Computed values

α-cristobalite SiO$_2$(101) with 4.9 Si-CH$_3$ per nm², etch step (*O)3Si(CH3) + HF(g) + H2O(g) → (*O)2SiF(CH3) + *OH + H2O(g) (HF breaking the Si-O back bond, with H2O as the proton's relay), 1.63 nm² cell; RPBE//r2SCAN+rVV10 (remark: r2SCAN+rVV10 missed its lab check on barriers); intrinsic activation barrier (referenced to the adsorbed reactants): 1.52 eV; transition-state energy relative to the separated reactants: 1.34 eV; backward barrier from a reaction intermediate: 0.09 eV